DFT results

r²SCAN gives Hf2Ga3Al [No. 65] a ρ of 9.55 g/cm3, a decomposition energy (negative if stable) of 26 meV/atom, an atomization energy per atom of 4.65 eV per atom and a density of states at the Fermi level of 0.29 per eV per atom. r2SCAN, for its lowest face gives Hg2OBr2 [No. 2] a surface formation energy per unit area of 0.06 J/m2 and an ionization potential of the surface of 6.96 eV. r²SCAN predicts that PdN6O14 [No. 14] has an equilibrium crystal shape (ECS) elongation of 1.15 and a Wulff area fraction of the main facet family of 64 %. r²SCAN predicts that a (131)-oriented ScIn2 surface [No. 65] has a r2SCAN E_ads(H2O, molecular) of -0.86 eV. r²SCAN predicts that a (33-1)-oriented Mg3SeS2 surface [No. 9] has a surface energy per unit area of 0.6 J/m2. RPBE gives Zr5BN4 [I4/m] an E_ads(N) from RPBE of -0.88 eV. r2SCAN+rVV10 predicts that Bi3SeS3 [No. 11] has a V/N of 28 Å³ per atom. r2SCAN+rVV10 predicts that Mg2ZrN2 [No. 164] has a V/N of 14 Å³ per atom. r2SCAN+U gives PrVO3 [No. 14] an enthalpy of formation of -3.2 eV per atom. r²SCAN predicts that the (011) surface of Ba17GaCr12S36 [P1] (remark: may be polar) has a surface energy per unit area of 0.6 J/m2. r²SCAN gives FeB2 [Pmmn] a bulk elastic modulus of 278 GPa. r²SCAN predicts that CuGeAsS [No. 29] has an enthalpy of formation of -0.2 eV per atom.